DFT results

formula; space group; case; theory; remark; result
cubic indium phosphide; F-43m, No. 216; Cl_P, most stable geometry for each charge state; DD-r2SCAN; -; diagonal component of the isotropic elastic dipole tensor, P11 = P22 = P33 (charge state +2, EF at VBM, positive for lattice expansion) 6.7 eV
hydroxylated α-cristobalite SiO2(101) with 4.9 single silanols per nm²; -; "reaction O-SiH2(NHtBu)* + H2O → O-SiH2(OH)* + tBuNH2 (co-reactant's ligand exchange; following O-H* + SiH2(NHtBu)2 → O-SiH2(NHtBu)* + tBuNH2; the grafted Si is bonded to one O of the surface), A = 1.63 nm² per surface cell"; r2SCAN+rVV10; the saddle covers only part of the step; "zero-point correction to Ea from the adsorbed state 0.00 eV; ZPE correction to the transition state energy, referenced to the separated reactants 0.10 eV"